r²SCAN gives AgLaMgSi2 in I-4m2, no. 119 a density of states within about 0.2 eV of the Fermi level of 0.420 states/eV per atom.

DFT-LDA predicts that the Tl2SeI4 (101) surface in I4/mmm, no. 139 (11.7 Å thin film) has an ionization potential of 5.43 eV.

MACE-MPA-0+D3(BJ) (machine-learned potential) predicts that InSe in R-3m has a volume of 30.3 Å³/atom.

mBEEF predicts that bismuth on the titanium site (site 2 of 5) in Al2V3Ti5N6 in P3m1, no. 156 (x_Bi = 5%) has a density of states within about 0.4 eV of the Fermi level of 0.517 states/eV per atom.

MACE-MPA-0 (machine-learned potential) predicts that Ga6As5Sb in Cm, no. 8 has a bulk modulus of 47 GPa.

MACE-MPA-0 (machine-learned potential) predicts that LaPdAg2In4 in R-3m has a volume of 23.0 Å³/atom.

HSE gives the (110) surface of CoNi2B in Cmcm (10.3 Å film) (remark: doubtful: it includes the strain energy of another functional's geometry) a surface energy of 2.43 J/m2.

DFT-LDA predicts that the PtCo (001) surface in P4/nmm, no. 129 (14.4 Å thin film) has a density of states within about 0.2 eV of the Fermi level of 1.185 states/eV per atom, a spin polarisation near the Fermi level of -43.30 % and a largest spin moment on one atom of 1.766 μB.

PBEsol+DMFT predicts that PtSnVS6 in Cm, no. 8 has a largest lasting moment of a d shell in the paramagnet of 1.170 μB and a largest instantaneous moment of a d shell of 1.969 μB.

DFT-LDA predicts that sulfur on the arsenic site (next to 4 Ga) in Al3Ga5N6As2 in P3m1, no. 156 (1 of 6 replaced) (remark: doubtful: it includes the strain energy of another functional's geometry) has a substitution energy of -2.63 eV.

HSE gives the MoW6 (001) surface in Fmmm, no. 69 (15.6 Å thin film) a density of states within about 0.2 eV of the Fermi level of 0.468 states/eV per atom.

GGA-PBEsol gives zinc on the gallium site in GaRh2Sc4 in R-3m, no. 166 (1 of 4 replaced) a substitution energy of 0.60 eV.

LDA+U gives a sheet of NiV2F12 in P-1 (2 layers) an electron affinity of 6.78 eV.

r2SCAN+rVV10 predicts that the (10-10) surface of LaScNiP2 in P63mc (13.8 Å film) (remark: doubtful: it includes the strain energy of another functional's geometry) has a surface energy of 2.05 J/m2.

r²SCAN gives the Ga2NiRhLa (100) surface in P4/nmm, no. 129 (6.4 Å thin film) (remark: doubtful) a density of states within about 0.2 eV of the Fermi level of 0.676 states/eV per atom.

HISS gives γ-MoC in P-6m2, no. 187 a density of states within about 0.4 eV of the Fermi level of 0.147 states/eV per atom.